compound	symmetry	case	theory	remark	result
In₄NPAs₂	P4̄2m	-	r2SCAN+D3(BJ)-ATM	-	density of states N(E) averaged over approximately EF ± 0.4 eV 0.133 states/eV per atom
Mg₆In₂N	P4/mmm	neutral vacant nitrogen site (Va(N)), 36-atom supercell	SCAN+rVV10	-	density of states N(E) averaged over approximately EF ± 0.4 eV 0.337 states/eV per atom
hexagonal molybdenum monophosphide	-	fluorine-for-phosphorus substitution (F(P)), x_F = 25%	HSEsol	-	density of states N(E) averaged over approximately EF ± 0.4 eV 0.347 states/eV per atom
Ag₂BaFeV₂O₈	P3̄m1	-	GGA-PBEsol	-	density of states N(E) averaged over approximately EF ± 0.4 eV 0.252 states/eV per atom; electron spin polarization in an energy window around EF -98.87 %; highest spin magnetic moment among all atomic sites 3.525 μ_B
Ag₄Cu	P4/mmm	magnesium-for-silver substitution (Mg(Ag)) (site 5 of 5), x_Mg = 6.25%	BEEF-vdW	doubtful: differences from other cells or methods may come from unequal k-meshes, smearings or other settings	density of states N(E) averaged over approximately EF ± 0.4 eV 0.286 states/eV per atom
IrAl₅	I4/mcm	-	HSE	-	density of states N(E) averaged over approximately EF ± 0.4 eV 0.224 states/eV per atom
Pt₂Cu₃	C2/m	-	r2SCAN+rVV10	-	density of states N(E) averaged over approximately EF ± 0.4 eV 0.569 states/eV per atom
niobium hemicarbide	P3̄m1	iron-for-niobium substitution (Fe(Nb)), 1 of 18 replaced	SCAN+rVV10	-	density of states N(E) averaged over approximately EF ± 0.4 eV 0.473 states/eV per atom
NbFe₂	Fd3̄m	neutral vacant niobium site (Va(Nb)), 24-atom supercell	optB88-vdW	-	density of states N(E) averaged over approximately EF ± 0.4 eV 1.233 states/eV per atom; electron spin polarization in an energy window around EF -1.81 %; total spin magnetic moment of the cell 22.67 μ_B; highest spin magnetic moment among all atomic sites 1.712 μ_B
Y8GaGe3Te4	R-3m	-	GGA-PBEsol	-	density of states N(E) averaged over approximately EF ± 0.4 eV 0.433 states/eV per atom
Sc4AsSe3	I4/mmm	P substituting for As, 1 in 4	r²SCAN	-	density of states N(E) averaged over approximately EF ± 0.4 eV 0.488 states/eV per atom
Pd₂AgSn	P4/mmm	zinc-for-palladium substitution (Zn(Pd)), 1 of 16 replaced	LDA	-	density of states N(E) averaged over approximately EF ± 0.4 eV 0.458 states/eV per atom